Computed values

Compound; System; Method; Remark; d_avg of the bonds involved in the stretching mode [Å]; Cartesian interatomic force constant along the bond [eV/Å²]; Share of the assigned vibration in the band [%]
amorphous SiO2 with a surface OH density of 4.1 nm⁻²; "band of the C-C stretch of CH3 bonded to C (mixed with the N-C stretch of CH3 bonded to N; N-C stretch of CH2 bonded to C and N; the higher in wavenumber of 2 such; one mode per cell) at the reacting site after the step O-H* + (O)2Hf(NEtMe)2* → (O)3Hf(NEtMe)* + HNEtMe (earlier: Hf(NEtMe)4 binds at O-H and loses NEtMe as HNEtMe, then the grafted group loses NEtMe as HNEtMe to another O-H), 1.5 nm² cell"; r²SCAN+rVV10; "one small patch, and a learned potential made the glass; the product may have lower forms"; 1.522; 18.0; 22